Co2FeGa in Fm-3m | r2SCAN | shear modulus of elasticity 105 GPa | elastic modulus 269 GPa
triclinic Mg₂Pd₃F₁₅ in P-1, triclinic | r2SCAN | shear modulus of elasticity 31 GPa | elastic modulus 73 GPa
monoclinic B₂As in C2/m, monoclinic | r²SCAN+rVV10 | shear modulus of elasticity 57 GPa | elastic modulus 134 GPa
hexagonal PbIr₄Te₃ in P6₃/mmc, hexagonal | r2SCAN | shear modulus of elasticity 40 GPa | elastic modulus 110 GPa